Computed values

When Au1 Mn2 Pt9 (P4/mmm, No. 123) is calculated with r²SCAN, the calculated electronic band gap Eg with SOC included is 0.00 eV.